DFT results

Formula	Space group	Functional	DOS at EF [per eV per atom]
Y₄MgNi	#216	r2SCAN	1.08
TiPdSn	#194	r2SCAN	0.56
YTaFe2	P4/mmm	r2SCAN	0.88
LaPd₄Bi	#216	r2SCAN	1.22